First-principles data

Calculations on hexagonal ThY3 [P6_3/mmc, No. 194] with r2SCAN yield a bulk modulus of 42 GPa.